Calculated properties

Compound, Space group, Method, Highest plasma frequency of any direction [eV], Difference between the highest and the lowest plasma frequency [eV]
ThAsTe2, Cmcm, r2SCAN+rVV10, 7.18, 5.76